Mo(110)-(2×1) with 0.5 ML of O in threefold hollow sites, C atom (in CH3; bonded to 3 H, and to 3 Mo of the surface) of reacted AlMe2Cl (split into CH3AlCl (on Mo and O) and CH3 (on Mo)), surface coverage 0.89 nm⁻² by r²SCAN ΔSCF on r²SCAN+rVV10 geometries (remark: not checked against measurements; other products may be lower) => core-level C 1s binding-energy shift (relative to C bonded to 3 H and Al in gaseous AlMe2Cl, after adding the adsorbate-free surface's work function) -1.08 eV, initial-state part of the C 1s shift (relative to C bonded to 3 H and Al in gaseous AlMe2Cl, after adding the adsorbate-free surface's work function) 1.95 eV, final-state (screening) part of the C 1s shift (relative to C bonded to 3 H and Al in gaseous AlMe2Cl, after adding the adsorbate-free surface's work function) -3.03 eV
beta-Si3N4, aluminum incorporated on the silicon sublattice complexed with carbon incorporated on the nitrogen sublattice, charge 0, on the N site with 3 Si at 1.73 Å, atom: C with 1 N at 1.72 Å, 2 Si at 1.86 Å and 1 Al at 1.98 Å, part of the defect by r²SCAN ΔSCF (remark: such values missed their lab check) => core-level C 1s binding-energy shift (relative to C on Si's site at charge 0) -5.70 eV, initial-state part of the C 1s shift (relative to C on Si's site at charge 0) -5.45 eV, final-state (screening) part of the C 1s shift (relative to C on Si's site at charge 0) -0.25 eV
clean (0001) surface of ruthenium, C atom (in C6H5CoO; bonded to H, 2 C and Co; one of 5 alike) of reacted CoCp(CO)2 (split into C6H5CoO (on Ru) and CO (on Ru)), surface coverage 0.99 nm⁻² by r²SCAN ΔSCF on r²SCAN+rVV10 geometries (remark: not checked against measurements; other products may be lower) => core-level C 1s binding-energy shift (relative to C bonded to H, 2 C and Co in gaseous CoCp(CO)2, after adding the adsorbate-free surface's work function) -1.75 eV, initial-state part of the C 1s shift (relative to C bonded to H, 2 C and Co in gaseous CoCp(CO)2, after adding the adsorbate-free surface's work function) 0.52 eV, final-state (screening) part of the C 1s shift (relative to C bonded to H, 2 C and Co in gaseous CoCp(CO)2, after adding the adsorbate-free surface's work function) -2.27 eV
bare Si(100) in the p(2×2) buckled-dimer reconstruction, C atom (bonded to H, O and 2 C) of intact adsorbed iPrOH, surface coverage 0.85 nm⁻² by HSE06 ΔSCF on r²SCAN+rVV10 geometries (remark: not checked against measurements; less sure, as electrons probably drifted into a level that the hole pulls down) => core-level C 1s binding-energy shift (relative to C bonded to H, O and 2 C in gaseous iPrOH) 0.22 eV
bare CoSi2(111), ending in a Si-Co-Si trilayer, C atom (bonded to 3 H and C) of intact adsorbed BuSH, coverage 0.91 per nm² by PBEsol ΔSCF on r²SCAN+rVV10 geometries (remark: not checked against measurements; the hole is probably overscreened in this small cell) => core-level C 1s binding-energy shift (relative to C bonded to 3 H and C in gaseous BuSH, after adding the adsorbate-free surface's work function) -0.62 eV
bare monoclinic HfO2(-111), C atom (bonded to 3 H and Si; one of 2 alike) of intact adsorbed SiMe2(NMe2)2, coverage 0.76 per nm² by PBEsol ΔSCF on r²SCAN+rVV10 geometries (remark: not checked against measurements; at best metastable, as a reacted form is lower) => core-level C 1s binding-energy shift (relative to C bonded to 3 H and Si in gaseous SiMe2(NMe2)2) -0.03 eV
silylated SiO2 (α-cristobalite, (101) face) with 2.4 –OSi(CH₃)₃ and 2.4 residual OH per nm², C atom (bonded to 3 H and Al; one of 2 alike) of intact adsorbed AlMe2Cl, surface coverage 0.61 nm⁻² by HSE06 ΔSCF on r²SCAN+rVV10 geometries (remark: not checked against measurements; one of several forms of this termination) => core-level C 1s binding-energy shift (relative to C bonded to 3 H and Al in gaseous AlMe2Cl) -1.89 eV
bare TiN(100), C atom (in C2H6N; bonded to 3 H and N; one of 2 alike) of reacted Sn(NMe2)4 (split into C6H18N3Sn (on Ti) and C2H6N (on Ti)), coverage 0.86 per nm² by r²SCAN ΔSCF on r²SCAN+rVV10 geometries (remark: not checked against measurements; other products may be lower) => core-level C 1s binding-energy shift (relative to C bonded to 3 H and N in gaseous Sn(NMe2)4, after adding the adsorbate-free surface's work function) -2.29 eV, initial-state part of the C 1s shift (relative to C bonded to 3 H and N in gaseous Sn(NMe2)4, after adding the adsorbate-free surface's work function) -0.31 eV, final-state (screening) part of the C 1s shift (relative to C bonded to 3 H and N in gaseous Sn(NMe2)4, after adding the adsorbate-free surface's work function) -1.98 eV
clean (010)-oriented NiSi surface (Pnma convention, b shorter than a and c), C atom (bonded to 2 O and C, and to Si of the surface) of intact adsorbed EtCOOH, surface coverage 0.89 nm⁻² by r²SCAN ΔSCF on r²SCAN+rVV10 geometries (remark: not checked against measurements; the thin slab distorts; the surface is metastable, as it has a lower form; at best metastable, as a reacted form is lower; a bond of the surface opens) => core-level C 1s binding-energy shift (relative to C bonded to 2 O and C in gaseous EtCOOH, after adding the adsorbate-free surface's work function) -3.56 eV, initial-state part of the C 1s shift (relative to C bonded to 2 O and C in gaseous EtCOOH, after adding the adsorbate-free surface's work function) 0.07 eV, final-state (screening) part of the C 1s shift (relative to C bonded to 2 O and C in gaseous EtCOOH, after adding the adsorbate-free surface's work function) -3.63 eV
bare α-Al2O3 (0001) substrate, C atom (bonded to O and Co; one of 2 alike) of intact adsorbed CoCp(CO)2, surface coverage 0.73 nm⁻² by r²SCAN ΔSCF on r²SCAN+rVV10 geometries (remark: not checked against measurements; less sure, as electrons probably drifted into a level that the hole pulls down) => core-level C 1s binding-energy shift (relative to C bonded to O and Co in gaseous CoCp(CO)2) 0.47 eV, final-state (screening) part of the C 1s shift (relative to C bonded to O and Co in gaseous CoCp(CO)2) -1.30 eV
bare amorphous InGaZnO4, C atom (bonded to H, 2 C and Mg; one of 2 alike) of intact adsorbed MgCp2, coverage 0.86 per nm² by PBEsol ΔSCF on r²SCAN+rVV10 geometries (remark: not checked against measurements; one small patch, and a learned potential made the glass; partly dissociated, with a bond stretched by over 18%; at best metastable, as a reacted form is lower) => core-level C 1s binding-energy shift (relative to C bonded to H, 2 C and Mg in gaseous MgCp2) -0.47 eV
clean (111) surface of copper, C atom (bonded to H and 2 C; one of 5 alike) of intact adsorbed PhSH, surface coverage 1.14 nm⁻² by RPBE ΔSCF on r²SCAN+rVV10 geometries (remark: not checked against measurements) => core-level C 1s binding-energy shift (relative to C bonded to H and 2 C in gaseous PhSH, 1.39 and 1.39 Å from its heavy neighbours, after adding the adsorbate-free surface's work function) -1.15 eV
bare NiAl(110), C atom (in C2H5; bonded to 3 H and C) of reacted GaEt3 (split into C4H10Ga (on Al and Ni) and C2H5 (on Al and Ni)), coverage 1.08 per nm² by RPBE ΔSCF on r²SCAN+rVV10 geometries (remark: not checked against measurements; other products may be lower) => core-level C 1s binding-energy shift (relative to C bonded to 3 H and C in gaseous GaEt3, after adding the adsorbate-free surface's work function) -1.00 eV
4H-SiC, interstitial ruthenium, 4H polytype, charge -2, atom: C with 4 Si at 1.74 to 2.02 Å and 1 Ru at 2.09 Å, 2.1 Å from the defect by PBEsol ΔSCF on r²SCAN geometries (remark: such values missed their lab check) => core-level C 1s binding-energy shift (relative to the same site in the perfect crystal) -0.99 eV, core-level C 1s binding-energy shift (relative to the mean over C's sites in the perfect crystal) -0.97 eV
hydroxylated anatase TiO2(001), with 4.7 terminal OH per nm², C atom (bonded to 3 H and C; 2.2 Å above the adsorbate-free surface's top heavy atom) of intact adsorbed iPrOH, coverage 0.78 per nm² by PBEsol ΔSCF on r²SCAN+rVV10 geometries (remark: not checked against measurements; the real surface's full reconstruction is left out) => core-level C 1s binding-energy shift (relative to C bonded to 3 H and C in gaseous iPrOH) -0.33 eV
clean (111) surface of iridium, C atom (bonded to 2 O and C) of intact adsorbed acetic acid, surface coverage 0.98 nm⁻² by PBEsol ΔSCF on r²SCAN+rVV10 geometries (remark: not checked against measurements) => core-level C 1s binding-energy shift (relative to C bonded to 2 O and C in gaseous AcOH, after adding the adsorbate-free surface's work function) -1.92 eV
bare TiSi2 (001) substrate (C54 phase), C atom (in C2H6NSn; bonded to 3 H and N, and to Ti of the surface) of reacted Sn(NMe2)4 (split into C2H6NSn (on Si and Ti), 2 × C2H6N (on Ti) and C2H6N (on Si)), surface coverage 0.64 nm⁻² by PBEsol ΔSCF on r²SCAN+rVV10 geometries (remark: not checked against measurements; the thin slab distorts; the surface is metastable, as it has a lower form; other products may be lower) => core-level C 1s binding-energy shift (relative to C bonded to 3 H and N in gaseous Sn(NMe2)4, after adding the adsorbate-free surface's work function) -1.37 eV
ZrO2(-111) (monoclinic, hydroxylated, bridging OH at 4.5 nm⁻²), C atom (bonded to 3 H and C; one of 2 alike) of intact adsorbed iPrOH, surface coverage 0.75 nm⁻² by r²SCAN ΔSCF on r²SCAN+rVV10 geometries (remark: not checked against measurements; a bond of the surface opens) => core-level C 1s binding-energy shift (relative to C bonded to 3 H and C in gaseous iPrOH) -0.89 eV, initial-state part of the C 1s shift (relative to C bonded to 3 H and C in gaseous iPrOH) 0.34 eV, final-state (screening) part of the C 1s shift (relative to C bonded to 3 H and C in gaseous iPrOH) -1.23 eV
bare Ge(100) in the p(2×2) buckled-dimer reconstruction, C atom (bonded to 3 H and C; one of 2 alike) of intact adsorbed acetylacetone (enol), surface coverage 0.78 nm⁻² by HSE06 ΔSCF on r²SCAN+rVV10 geometries (remark: not checked against measurements) => core-level C 1s binding-energy shift (relative to C bonded to 3 H and C in gaseous Hacac, 1.50 Å from its heavy neighbour) -1.48 eV
SiO2/4H-SiC (polar faces), C atom (bonded to 1 H at 1.08 Å and 3 Si at 1.86 to 1.88 Å; bonded to the added H; 3.9 Å into the 4H-SiC from the interface at the Si face (0001) of 4H-SiC) (the higher in binding energy of 2 such) at a Si vacancy with added 4 H (charge 0; 3.2 Å into the 4H-SiC from the interface at the Si face (0001) of 4H-SiC) in a stack by HSE06 ΔSCF (remark: atoms' shifts narrowly missed their lab check; one small model of the interface) => core-level C 1s binding-energy shift (relative to the same atom without the defect) 0.04 eV
B1 N1 in F-43m, carbon incorporated on the boron sublattice, charge +1, atom: C with 4 N at 1.51 Å, part of the defect by HSE06 ΔSCF on r²SCAN geometries (remark: such values missed their lab check) => core-level C 1s binding-energy shift (relative to C on N's site at charge -1) 9.86 eV